DFT results

Calculations on CuMnO3 (P-1) (at 600 K) with r2SCAN+U yield a phonon frequency below which 50% of the heat is carried of 82 cm^-1 and a phonon frequency below which 90% of the heat is carried of 246 cm^-1. Calculations on C3N6Pu2 (C2/m) with r²SCAN yield a first moment of the normalized plutonium partial phonon density of states of 97 cm^-1, a first moment of the normalized carbon partial phonon density of states of 847 cm^-1 and a first moment of the normalized nitrogen partial phonon density of states of 557 cm^-1.